Calculated properties

I41/a SrMoO4(001) on P4/nmm Ba2OTe(001) / r2SCAN+rVV10 / work of separation: 0.38 J/m² / shortest distance across: 2.86 Å / interface dipole: 0.12 eV